Simulation summary

Formula & Space group & Case & Theory & Remark & Result \\
\hline
YTaN2 & Pnma, orthorhombic & (010)-oriented surface, 4.8 Å film & HSE06 & - & work function 3.42 eV \\
BaNb2O6 & Pbam, orthorhombic & - & MACE-MPA-0 (machine-learned potential) & - & energy of formation -2.94 eV/atom \\
SrZn2 & P63/mmc & (10-10) surface, 10.0 Å film & r²SCAN & - & density of states within about 0.2 eV of the Fermi level 0.596 states/eV per atom \\
Fe3Co5 & P3m1, trigonal & (11-20)-oriented surface, 6.1 Å film & HSE06 & doubtful: the cells may differ in a second way, such as a distortion that only some of them made, so their differences needn't come from the stated change & net moment 2.30 μB/atom \\
Na5CuO2Te & P4/mmm, tetragonal & neutral copper self-interstitial (Cu(i)), 36-atom cell, from the pure elements & HSE06 & doubtful: it includes the strain energy of another functional's geometry & defect formation energy 2.21 eV \\
RbCl2 & I4/mmm & (100) surface, 9.0 Å film & LDA & - & ionization energy 6.05 eV \\
WB & C2/c, monoclinic & selenium substitutional on boron (Se(B)), 1 in 14 & r2SCAN+SOC & doubtful: it includes the strain energy of another functional's geometry & substitution energy 6.52 eV \\
Sr2Au3Zn4Al & C222 & Li substituting for Zn (site 2 of 3), 1 in 12 & r2SCAN+SOC & - & density of states within about 0.4 eV of the Fermi level 0.409 states/eV per atom \\
Ni2PbPtO6 & R3, rhombohedral & - & r²SCAN & - & density of states within about 0.4 eV of the Fermi level 0.182 states/eV per atom; largest spin moment on one atom 1.607 μB \\
PbHg4Se5 & Imm2 & (100) surface, 6.6 Å film & HISS & - & theoretical band gap 1.65 eV \\
Ti2Sn3SSe9 & P1, triclinic & bromine substitutional on selenium (Br(Se)) (site 6 of 9), 1 in 18 & HSE06+D3(BJ) & - & density of states within about 0.4 eV of the Fermi level 0.083 states/eV per atom \\
Sb6SSe3Te5 & Cm, monoclinic & - & HSE06+D3 & - & volume 30.0 Å³/atom \\
SrMg2O3 & Immm, orthorhombic & - & HSE06 & - & lattice constant a 3.352 Å; lattice constant b 4.136 Å; lattice constant c 10.54 Å; density 4.185 g/cm³; mean distance to the nearest neighbour 2.120 Å; shortest distance between two atoms 1.998 Å \\
Li2MgCdBi2 & P-4m2 & Ag substituting for Mg, 1 in 4 & optPBE-vdW & doubtful & net spin moment of the cell 0.142 μB; largest spin moment on one atom 0.012 μB \\
Pt5Cu & C2/m, monoclinic & - & WC & - & density of states within about 0.2 eV of the Fermi level 1.196 states/eV per atom \\
Ni4Cu4Zn & I4/mmm, tetragonal & (001)-oriented surface, 7.1 Å film & PET-OMat-S (machine-learned potential) & - & surface energy 1.90 J/m2 \\